DFT results

α-cristobalite SiO2(101) surface with a coverage of 4.9 F/nm², etch step (*O)2SiF2 + CF2(g) → (*O)SiF2-CF2-*O (CF2 inserting into the Si-O back bond; once the site has reacted with 1 HF), 1.63 nm² cell by r2SCAN+rVV10 (remark: so low a frequency is only rough) -> lower bound on the imaginary frequency of the transition state 196 cm⁻¹
Si(111), with one CH3 on each top Si atom, etch step (*Si)3Si(CH3) + H2O(g) + H2O(g) → (*Si)2Si(CH3)(OH) + *SiH + H2O(g) (H2O breaking the Si-Si back bond, with a second H2O as the proton's relay), 1.15 nm² cell by r2SCAN+rVV10 (remark: the saddle covers only a later part of the step) -> lower bound on the imaginary frequency of the transition state 241 cm⁻¹